DFT results

exchange reaction HfI$_4$(g) + BCl$_3$(g) → HfClI$_3$(g) + BCl$_2$I(g) by r2SCAN-D4//ωB97X-D3(BJ) (remark: not checked against measurements) → reaction enthalpy at 298 K 10.5 kJ/mol